TaNbW2 (space group P4/mmm); r²SCAN; density of states within about 0.2 eV of the Fermi level 0.702 states/eV per atom; mean Fermi velocity 6.560 10⁵ m/s
RhPt (space group I41/amd), (110) facet, 5.4 Å film; HSE06; density of states within about 0.2 eV of the Fermi level 1.109 states/eV per atom
La3RhAl3Sn2 (space group P-62m), (10-10) facet, 12.9 Å film; PBEsol; density of states within about 0.2 eV of the Fermi level 0.622 states/eV per atom
Ca2Cu4SiGe (space group P-3m1), (10-10) facet, 7.1 Å film; r²SCAN; density of states within about 0.2 eV of the Fermi level 0.282 states/eV per atom